According to transition-state theory on ωB97M-V//r2SCAN+rVV10, the reaction O-H* + Hf(OtBu)4 → O-Hf(OtBu)3* + tBuOH (Hf(OtBu)4 = tetrakis(tert-butoxo)hafnium) at a full inhibitor layer of trimethoxy(propyl)silane (bound by Si(nPr)(OMe)3 + H* → SiC5H13O2* + CH4O; 2.8 per nm²), less one molecule per cell, on a-SiO2 slab with 4.1 surface OH per nm² (in-plane cell area 1.45 nm², pressure of the gas 10 Pa) (remark: not checked against measurements; crowded by its periodic images; one patch of a glass that a learned potential made; the slab has a lower form; with estimated vibrations) has a log10 of the site-normalized net reaction rate in s⁻¹ at 150 °C, with competing channels neglected of -12.6, a log10 of the site-normalized net reaction rate in s⁻¹ at 250 °C, with competing channels neglected of -11.9 and a log10 of the site-normalized net reaction rate in s⁻¹ at 350 °C, with competing channels neglected of -11.4.

At the transition-state theory on rev-vdW-DF2//r2SCAN+rVV10 level, the reaction [C4H8O]* + Ru(dmbd)(CO)3 → [C4H8O]Ru(dmbd)(CO)2* + CO (Ru(dmbd)(CO)3 = tricarbonyl(2,3-dimethylbutadiene)ruthenium) at a full inhibitor layer of butanal (bound by butanal → C4H8O*; 0.9 per nm²) on amorphous Si3N4 with surface densities of 4.3 NH2 and 4.3 NH per nm² (in-plane cell area 1.16 nm², pressure of the gas 10 Pa) (remark: not checked against measurements; a spectator ligand has slipped on or left its metal; its edge-sharing tetrahedra may be unusually reactive; no saddle was found; one patch of a glass that a learned potential made; the products lie above the transition state; the slab has a lower form; with estimated vibrations) shows a log10 of the site-normalized net reaction rate in s⁻¹ at 150 °C, with competing channels neglected of -23.2, a log10 of the site-normalized net reaction rate in s⁻¹ at 250 °C, with competing channels neglected of -18.7 and a log10 of the site-normalized net reaction rate in s⁻¹ at 350 °C, with competing channels neglected of -15.6.